Computed values

Task: estimate the r2SCAN meta-GGA result for HfPdAl (space group P-62m, No. 189).
Answer: incompressibility 155 GPa

Q: What does r2SCAN meta-GGA give for Y3MgPd2CuAl2 (space group Amm2, No. 38)?
A: The incompressibility is 87 GPa.